We ran hybrid DFT (HSE06) on Na$_{2}$LiBN$_{2}$ (space group I4/mmm, #139) and found that its calculated direct band gap is 3.21 eV, its density is 1.90 g cm⁻³ and its decomposition energy ΔE$_{d}$ (compound minus competing phases) is 116 meV atom⁻¹.